Simulation summary

Ba1 Ca1 O6 Ra1 S1 (space group F4̄3m) by r²SCAN => lowest optical phonon at the zone centre (negative if imaginary) 118.1 cm⁻¹, mean electronic relative permittivity 3.901, long-wavelength refractive index (mean over directions) 1.975, birefringence (extraordinary less ordinary index) 0.000
Cu1 Ru2 W1 (space group Pmmm) by GGA-PBEsol => lowest optical phonon at the zone centre (negative if imaginary) 70.86 cm⁻¹, resistivity from phonons at 300 K (in the basal plane) 15.08 μΩ cm, resistivity from phonons at 300 K (along c) 43.48 μΩ cm, electron-phonon coupling constant λ 0.280, electrons' mean free path at 300 K 8.172 nm
I2 O1 S1 (space group P2₁/m), keeping the SOBr₂ lattice by SevenNet-l3i5+D3(BJ) (machine-learned potential) => lowest optical phonon at the zone centre (negative if imaginary) 18.66 cm⁻¹
Co2Si (space group P-62m) by GGA-PBEsol => lowest optical phonon at the zone centre (negative if imaginary) 108.3 cm⁻¹
Ag1 La1 Pd2 Pt2 (space group Imm2), keeping the SrPd₂Pt₂Ag lattice by GGA-PBEsol => lowest optical phonon at the zone centre (negative if imaginary) 59.98 cm⁻¹
Ca1 Hg1 O2 (space group P6₃/mmc) by LDA => lowest optical phonon at the zone centre (negative if imaginary) -25.12 cm⁻¹
Li1 Pb1 Rh1 Ti1 (space group F4̄3m), keeping the LiZrRhPb lattice by r²SCAN => lowest optical phonon at the zone centre (negative if imaginary) 135.4 cm⁻¹, mean electronic relative permittivity 22.95, long-wavelength refractive index (mean over directions) 4.790, birefringence (extraordinary less ordinary index) 0.000
Br3 Cl1 O1 Tl1 V1 (space group P1) by rVV10 => lowest optical phonon at the zone centre (negative if imaginary) 31.15 cm⁻¹